Simulation summary

compound & symmetry & case & theory & remark & result & expt. \\
\hline
Rb2CsIrCl6 & I4/m & - & rMS-RPBEl & - & atomic volume 36.1 A^3/atom & - \\
In$_4$GaP$_4$Sb & Imm2 & at 3 GPa & GFN1-xTB (tight binding) & - & atomic volume 25.7 A^3/atom & - \\
titanium tantalum carbide Ti$_4$TaC$_4$ & I4/m & - & GFN1-xTB (tight binding) & - & incompressibility 248 GPa & - \\
lead magnesium sulfide Pb$_2$MgS$_3$ & P$\bar{3}$m1 & - & DFT (LDA) & - & electron effective mass m* 0.26 m₀ & - \\
MgCd$_3$SeTe$_3$ & Cm & - & AM05 & - & electron effective mass m* 0.09 m₀ & - \\
Sc$_4$AsSb$_2$Bi & P2/m & - & PET-MAD-S 1.6 (machine-learned potential) & - & atomic volume 24.6 A^3/atom & - \\
intermetallic TaVIr$_{10}$ & C2/m & - & DFT-PBEsol & doubtful: it relaxed to a cell whose proportions differ from the given one's by over 8% & density of electronic states g(E) within roughly 0.4 eV on either side of the Fermi level 0.706 states/eV per atom; polycrystalline shear modulus in the Voigt-Reuss-Hill approximation 224.3 GPa; Hill-averaged Young's modulus 557.3 GPa; frequency of the highest optical mode at Γ in the computed cell 232.7 cm^-1; VIr$_5$–TaIr$_5$ mixing energy (Cmmm endmembers as reference) 7.682 meV/atom; Poisson's ratio from the Hill-averaged bulk and shear moduli 0.242 & - \\
Ba2SrAs2 & P-3m1 & - & PET-OMat-S+D3(BJ) (machine-learned potential) & - & lowest optical phonon frequency at Γ (imaginary shown as negative) 66.53 cm^-1 & - \\
ordered VI$_{0.75}$Br$_{1.25}$ & Cm & - & BEEF-vdW & not the ground state & E$_{form}$ -0.93 eV per atom & - \\
intermetallic MnAu$_2$ & Immm & - & TPSS & - & density of electronic states g(E) within roughly 0.2 eV on either side of the Fermi level 0.325 states/eV per atom; Fermi-surface average of v$_F$ 8.106 10⁵ m/s; electron spin polarization in an energy window around E$_F$ -7.52 %; largest local spin magnetic moment μ$_{spin}$ 3.928 μB & MnAu2 (CaC2 type, I4/mmm): ordered moment = 3 μB (for Mn) \\
orthorhombic SnSe & Pnma & -1.6% uniaxial strain along [100] & rVV10 & - & ΔE vs. the undeformed cell 1.076 meV/atom; uniaxial stress (tension positive) -0.750 GPa & - \\
potassium calcium bismuth arsenide K$_2$Ca$_2$BiAs & P4mm & - & rMS-RPBEl & - & atomic volume 39.6 A^3/atom & - \\
β-PtAl & - & - & DFT-HSE06 & - & E$_{form}$ -1.09 eV per atom & PtAl (P213): formation enthalpy = -47.95 kcal/mol (298 K) \\
Tl$_2$Ga$_2$S$_3$Te & P3m1 & at 0.5 GPa & rVV10 & without LO-TO splitting & highest Γ-point phonon frequency 255 cm^-1 & - \\
intermetallic LaPtAu$_2$ & I4/mmm & - & vdW-DF-C09 & - & atomic volume 19.9 A^3/atom & - \\
MoMn$_3$Ge$_2$C$_2$ & P3m1 & - & SevenNet-l3i5 (machine-learned potential) & without LO-TO splitting & highest Γ-point phonon frequency 569 cm^-1 & - \\